| crystal | system | theory | remark | result |
|---|---|---|---|---|
| amorphous Ga2O3 (a-Ga2O3) | Ga atom (neighbours O at 1.86, 1.88, 2.05 and 2.15 Å; H at 1.64 Å; nearest metal Ga at 3.07 Å; 1.64 Å from the defect) at an O vacancy holding one H (charge +1; as H on metal; the missing O was bonded to 3 Ga; nearest metals Ga at 1.8 Å, Ga at 1.8 Å, Ga at 2.6 Å, Ga at 3.1 Å and Ga at 3.4 Å) | r2SCAN meta-GGA | such values missed their lab check; a learned potential made the glass | C_Q(⁷¹Ga) 15.0 MHz; asymmetry η_Q of the quadrupole coupling tensor 0.89 |
| amorphous InGaZnO4 generated with a cooling rate of 270 K/ps | Ga atom (bonded to 5 O; 3.98 Å from the defect) at an O vacancy holding two H (charge +2; as one H on metal and a hydroxyl; the missing O was bonded to 3 Zn; nearest metals Zn at 1.8 Å, Zn at 2.2 Å, Zn at 2.5 Å, Zn at 3.2 Å and In at 3.7 Å) | LAK on r2SCAN geometries | such values missed their lab check; a learned potential made the glass | C_Q(⁷¹Ga) 13.9 MHz |
| amorphous In-Ga-Zn oxide (In:Ga:Zn = 1:3:2) | Ga atom (bonded to 4 O; 3.19 Å from the defect) at an O vacancy (charge +2; the missing O was bonded to 1 In and 2 Ga; nearest metals Ga at 2.3 Å, In at 2.3 Å, Ga at 2.8 Å, Ga at 3.2 Å and Ga at 3.2 Å) | LAK on r2SCAN geometries | such values missed their lab check; a learned potential made the glass | C_Q(⁷¹Ga) 17.3 MHz |